Crystal & Symmetry & System & Functional & Remark & Surface energy [J/m2] \\
\hline
VO$_2$(OH) (metavanadic acid) & #2 & (110) facet & r2SCAN+U+rVV10 & perhaps lowered by a distortion & 0.34 \\
(001)-oriented Ir$_2$Ni surface & #71 & no spin & r²SCAN & - & 2.77 \\
(112)-oriented AgAlS$_4$Sn surface & #82 & - & r²SCAN & - & 0.54 \\
Y2BiScS6 & Ibca & (011) surface & r²SCAN & - & 0.61 \\
(0001)-oriented C$_{12}$Cs$_4$S$_6$Zr$_{15}$ surface & #147 & - & r2SCAN+rVV10 & - & 0.05 \\
(111)-oriented BCd$_2$O$_5$Tl surface & #10 & - & r²SCAN & may be polar & 0.72 \\
Ir5Si4 & P-1 & (110) surface & r²SCAN & - & 1.77 \\
(111)-oriented Al$_3$CTa$_3$ surface & #227 & - & r²SCAN & - & 2.08 \\
(100)-oriented Ge$_2$LiNa$_{23}$O$_{36}$Si$_9$ surface & #1 & - & r²SCAN & - & 0.41 \\
(100)-oriented NaCl-type scandium monoxide surface & - & - & GGA-PBEsol & - & 1.08 \\
(100)-oriented Al$_3$CoGa$_2$Zr surface & #65 & no spin & r²SCAN & - & 1.56 \\
(0001)-oriented In$_2$Na$_4$Te$_3$ surface & #166 & - & r2SCAN+rVV10 & - & 0.34 \\